Calculated properties

| crystal | symmetry | system | method | remark | result |
|---|---|---|---|---|---|
| gas-phase bond fission of C6F6 yielding C6F5 + F | - | parent molecule: hexafluorobenzene | PBE0-D3(BJ)//ωB97X-D3(BJ) | not checked against measurements | bond cleavage energy at 0 K 5.16 eV |
| gas-phase ion-pair dissociation e⁻ + VI3 → VI2⁺ + I⁻ + e⁻ | - | - | B2GP-PLYP-D3(BJ)//ωB97X-D3(BJ) | not checked against measurements; an electronic state is unsure; spin-contaminated | minimum energy thermochemically required for the reaction at 0 K 7.94 eV |
| reaction MoO2Br2(g) + 2/3 NH3(g) → Mo(s) + 1/3 N2(g) + O2(g) + 2 HBr(g) | - | - | ωB97M(2) with measured sublimation enthalpies | the same calculation in ωB97M-V missed its lab check | reaction enthalpy at 298 K 5.26 eV |
| amorphous InGaZnO4 | - | Ga atom (bonded to 4 O; 3.80 Å from the defect) at interstitial H (charge +1; as a hydroxyl; nearest metals Zn at 2.3 Å, Zn at 2.4 Å, Zn at 2.5 Å, In at 2.5 Å and In at 2.7 Å) | LAK on r2SCAN geometries | such values missed their lab check; a learned potential made the glass | ⁷¹Ga quadrupolar coupling constant C_Q 18.1 MHz |
| second transition state in the aqueous cleavage of the B-O bond of BF2-OSi(OH)3 (a cluster model of borosilicate glass) by H3PO4 | - | 3 further explicit waters, etchant at 1 mol/L, associative path; at this point: 2 H transfers | B3LYP-D4/C-PCM | - | distance between the central B and the leaving O 1.504 Å; absolute value of the imaginary frequency 493 cm⁻¹ |
| amorphous In-Ga-Zn-O (In:Ga:Zn = 2:2:1) | - | In atom (bonded to 4 O; 3.30 Å from the defect) at interstitial H (charge -1; as a hydroxyl; nearest metals Ga at 2.3 Å, In at 2.5 Å, In at 2.7 Å, In at 2.9 Å and Zn at 3.2 Å) | r2SCAN | such values missed their lab check, which had only other elements; a learned potential made the glass; metals trap two of the electrons, and in HSE06 such forms are almost never as stable as charge +1 | ¹¹⁵In quadrupole coupling C_Q (eQV_zz/h) -322 MHz; EFG asymmetry parameter η 0.54 |
| Al3Sc | Pm-3m | randomly placed Sc vacancies, 5.8 per 100 lattice sites, or 23% of the Sc sites | PBEsol | - | theoretical density 2.90 g/cm3; volumetric strain with respect to the ideal crystal with an equal number of sites (error bar of at least 0.5 percentage points) -2.4 % |
| Si–O bond cleavage in SiH2(OSiH3)–OSiH3 (hydrogen silsesquioxane cluster model) by F⁻ in aqueous solution | - | 3 further explicit waters, etchant at 1 mol/L, associative path | LC-ωPBE-D3(BJ)/SMD//B3LYP-D4 | this method missed its lab check; no saddle was found, so a constrained structure stands in for it | Gibbs energy of activation Δ‡G for TS1 measured from the isolated reactants (formation of the Si-F bond, 25 °C) 119.3 kJ mol⁻¹; ΔG of TS2 vs. separated reactants (Si–O cleavage, 25 °C) 75.4 kJ mol⁻¹ |
| tantalum cluster containing 4 atoms, supported on tungsten(110) | - | lowest flat-lying form | r2SCAN+rVV10 | - | shortest intracluster Ta–Ta distance 2.75 Å; d_min to surface W 2.58 Å; net Bader charge of the cluster 0.85 e; net spin magnetization of the cluster by Hirshfeld partitioning 0.0 μ_B; binding energy of the cluster to the surface, relative to the free cluster in the same frozen geometry (positive if bound) 19.68 eV |
| gaseous GaMe(AsH3) | - | name: (arsine)(methyl)gallium | ωB97M-V//ωB97X-D3(BJ) | not checked against measurements; more diffuse functions might bind the anion more; the ion is at best metastable | electron affinity (adiabatic) -0.09 eV; vertical photodetachment energy of the anion 0.10 eV |
| arsenic incorporated at one Si lattice site 1.5 Å beneath the CoSi2(111) surface (Si-terminated) | - | - | rev-vdW-DF2 | - | vertical position of As above the clean surface's outermost atoms -1.44 Å; Δr(As) relative to the lattice site 0.02 Å; closest arsenic–cobalt contact distance 2.33 Å; closest arsenic–silicon contact distance 2.71 Å; atoms-in-molecules (AIM) charge of arsenic -0.13 e; max. host atom displacement 0.10 Å |
| isolated Ru adatom on 1 ML pseudomorphic Pd/Ru(0001) | - | - | r2SCAN+rVV10 | the added element's arrangement is assumed | d_TS(ad–Pd), shortest, lowest-barrier hop 2.46 Å; vertical distance above the clean surface's outermost atom at the saddle of the minimum-barrier hop 1.96 Å; atoms-in-molecules (AIM) charge at the saddle point of the minimum-barrier hop 0.35 e; magnitude of the Hirshfeld atomic spin population N↑ − N↓ of the adatom at the easiest hop's saddle point 3.04 μ_B |
| tetragonal ZrO2:Y,Nb (P42/nmc, 6.25% Y and 6.25% Nb relative to all cations) | - | clamped to the polar phase's (001) plane at 0% biaxial strain, in its own lowest orientation, one quasi-random Zr28Y2Nb2O64 cell | r2SCAN+rVV10 | - | calculated density 6.013 g/cm3; effective polar phonon frequency 208 cm⁻¹ |
| gas-phase dissociative ionization e⁻ + hmds → (CH3)2SiNSi(CH3)3 + CH3⁺ + 2 e⁻ | - | parent molecule: bis(trimethylsilyl)aminyl radical | PBE0-D3(BJ)//ωB97X-D3(BJ) | not checked against measurements | minimum energy thermochemically required for the reaction at 0 K 11.68 eV |
| Ta_2 on clean AlN(10-10) | - | lowest form found, unreacted with the surface | PBEsol | the same calculation in r2SCAN+rVV10 missed its lab check; rests on an intact structure that is metastable against reacting with the surface | formation energy per atom relative to the bulk metal 3.06 eV; E_b = (E_slab + n E_atom − E_cluster/slab)/n 5.87 eV |
| a free-standing (001) film of 8 cation layers cut from tetragonal (P42/nmc) Hf0.5Zr0.5O2 | - | indexed on a 3.6 × 3.6 × 5.2 Å cell, Hf and Zr in alternate planes, with 2 × (O replaced by 2 F) on each face per 26 Å² cell | r2SCAN+rVV10 | not checked against measurements; the film left that phase as it relaxed, and what it became depends on the search | slab excess energy over the bulk crystal and isolated HF and H2O at 0 K, divided by the combined area of both faces -1.272 J/m2; E − E_ref (ref.: bulk monoclinic P21/c with isolated HF and H2O at 0 K) -159.9 meV per cation; formation energy of the F-substituted slab from the clean slab and HF with loss of H2O, per O replaced by 2 F (negative if favourable) -2.382 eV; size of the vacuum-level shift from one face to the other 0.00 eV |
| α-cristobalite SiO2(101) surface with 4.9 Si-CH3 groups per nm² | - | W atom (in F5W; bonded to 5 F, and to C of the surface) of reacted WF6 (split into CH3F5W (with CH3 from the slab, with no bond to the surface) and F (on Si)), coverage 0.61 per nm² | HSE06 ΔSCF on r2SCAN+rVV10 geometries | its lab check passed, but had no case like this; its calibration, in a metal, may not carry over; other products may be lower; less sure, as electrons probably drifted into a level that the hole pulls down; functionals disagree widely; less sure for a transition metal in a compound | W 4f7/2 binding energy (referenced to the vacuum level of the adsorbate-free surface, calibrated to one measured line) 43.69 eV |
| the gas-phase dissociation CH3Br → CH2Br + H | - | - | r2SCAN-D4//ωB97X-D3(BJ) | not checked against measurements | bond cleavage energy at 0 K 4.04 eV |
| hydroxylated monoclinic HfO2(-111), with 2.3 terminal OH and 2.3 bridging OH per nm² | - | reacted hexafluoroacetylacetone (enol) (split into C5HF6O2 (on Hf) and H (on O)), coverage 0.76 per nm² | r2SCAN on r2SCAN+rVV10 geometries | other products may be lower | ΔE_vac (adsorbate-covered minus adsorbate-free surface) -0.06 eV |
| rock-salt TiN | Fm-3m | As–vacancy complex (AsN–VN), in the lowest form on its migration path | RPBE | a rival form or path lies close; not checked against measurements | P_min, lowest principal value of the elastic dipole tensor P_ij (P > 0 for expansion) 22.8 eV; intermediate eigenvalue of the elastic dipole tensor (positive for lattice expansion) 25.6 eV; largest principal value of the elastic dipole tensor (positive for lattice expansion) 28.2 eV |
| clean NiSi(010) (Pnma setting, b the shortest axis) | - | O atom (bonded to C and Si, and to Si of the surface) of intact adsorbed SiMe3(OMe), coverage 0.89 per nm² | RPBE ΔSCF on r2SCAN+rVV10 geometries | not checked against measurements; the thin slab distorts; the surface is metastable, as it has a lower form | core-level O 1s binding-energy shift (relative to O bonded to C and Si in gaseous SiMe3(OMe), after adding the adsorbate-free surface's work function) 0.80 eV |
| gaseous 2-C4F6 | - | name: hexafluoro-2-butyne | binary-encounter-Bethe (BEB) theory on Hartree-Fock orbitals with an ωB97M-V threshold | not checked against measurements | electron-impact TICS at 200 eV 10.0 Å²; electron-impact TICS at 500 eV 6.70 Å²; electron-impact TICS at 1000 eV 4.29 Å² |
| aqueous conversion of [MoCl(OH)4(H2O)]⁻ (octahedral, triplet) to [MoCl(OH)4]⁻ (trigonal bipyramidal, triplet) | - | balanced by liquid water | ωB97M-V/SMD//B3LYP-D4 with 12 explicit outer waters and a learned potential's vibrations | not checked against measurements; unsure by about 10 kJ/mol | ΔG⦵ at 25 °C 17.0 kJ mol⁻¹ |
| gaseous carbon dioxide (CO2) | - | O atom (bonded to C; one of 2 alike), isolated molecule | r2SCAN on r2SCAN+rVV10 geometries | - | O Bader charge (ground state) -1.12 e; net Bader charge of the core-ionized oxygen atom, core-hole charge included -0.56 e |
| S/Si(100)-(2×1) (atomic adsorption, each dimer precovered with one OH and one H, all OH on one side of the row) | - | coverage 0.85 per nm² | RPBE-D3//r2SCAN+rVV10 | not checked against measurements; a bond of the surface opens | adsorption energy, negative when adsorption is favourable -4.42 eV |
| AgBa | Pnma | r2SCAN structure, axes b < c < a | PBEsol + Boltzmann transport with a constant mean free path | not checked against measurements | transverse orbital magnetoresistance Δρ/ρ at Bλ = 100 T nm (averaged over three axes) 2.6 %; transverse orbital magnetoresistance Δρ/ρ at Bλ = 1000 T nm (averaged over three axes) 79 %; three-axis-averaged longitudinal orbital magnetoresistance at Bλ = 100 T·nm 1.5 %; three-axis-averaged longitudinal orbital magnetoresistance at Bλ = 1000 T·nm 31 % |
| aqueous-phase scission of the vanadium–oxygen bond in VO(OH)2-OVO(OH)2 (a molecular model for V2O5) by HCl | - | 3 further explicit waters, etchant at 1 mol/L, its parts already together, a path on which the metal first binds the new group | ωB97M-V/SMD//B3LYP-D4 | this method missed its lab check; includes the metal's uptake of water; the metal may hold too few waters; forms with a further bridge, which can be much lower, were left out | reactant complex (RC) electronic energy relative to infinitely separated reactants -50.3 kJ mol⁻¹; electronic energy of TS1 (V–Cl bond formation and H transfer) relative to the separated reactants 8.8 kJ mol⁻¹; electronic energy of the uncleaved intermediate with a new non-water group attached to the metal, relative to the sum of the isolated reactant energies -31.1 kJ mol⁻¹; E_el(TS2, V–O cleavage) − E_el(separated reactants) -20.2 kJ mol⁻¹; electronic energy change from the isolated reactants to the product complex -41.5 kJ mol⁻¹ |
| neighbouring upper- and lower-sublayer S vacancies in free-standing monolayer 1T-SnS2 | - | - | HSE06 | - | highest accessible stable charge state q 2 e; most negative thermodynamically stable charge 0.00 e |
| a-Ta2O5 with a surface OH coverage of 4.7 per nm² | - | ethanol adsorbed, 1.27 nm² cell, gas at 10 Pa | transition-state theory on r2SCAN+rVV10 | not checked against measurements; one patch of a glass that a learned potential made; the slab has a lower form | base-10 logarithm of the equilibrium fractional coverage of the intact adsorbate at 250 °C, without reactions -2.2 |
| zinc-blende AlAs | F-43m | interstitial Ni (Ni_i), neutral, 1e20 defects/cm³ | r2SCAN + T-matrix and Boltzmann transport | this method missed its lab check | average inverse relaxation time for phonon-defect scattering at 0.5 THz (force-constant change ΔK only) 0.0057 ns⁻¹; average inverse relaxation time for phonon-defect scattering at 1 THz (force-constant change ΔK only) 0.12 ns⁻¹; average inverse relaxation time for phonon-defect scattering at 1.5 THz (force-constant change ΔK only) 0.95 ns⁻¹; average inverse relaxation time for phonon-defect scattering at 2 THz (force-constant change ΔK only) 7.9 ns⁻¹; average inverse relaxation time for phonon-defect scattering at 3 THz (force-constant change ΔK only) 56 ns⁻¹; average inverse relaxation time for phonon-defect scattering at 4 THz (force-constant change ΔK only) 43 ns⁻¹ |
| La-doped m-HfO2 (P21/c), 12.5 cat% La, with 3.12% compensating O vacancies | - | clamped to the polar phase's (001) plane at 0% biaxial strain, in its own lowest orientation, one quasi-random Hf28La4O62 cell | r2SCAN | not checked against measurements | shortest axis of the pseudocubic unit cell 5.107 Å; intermediate pseudo-cubic cell parameter 5.289 Å; longest pseudocubic lattice parameter 5.354 Å |
| single Y atom on freestanding graphene with a divacancy reconstructed into three pentagons and three heptagons | - | - | RPBE on r2SCAN+rVV10 geometries | not checked against measurements; an electronic state is unsure | through-plane migration barrier across the sheet from the landing site 6.05 eV |